Simulation summary

(010)-oriented Cs2PdBi2 surface (Cmcm), 22.7-Å-thick slab by PBEsol => VBM depth below vacuum 2.51 eV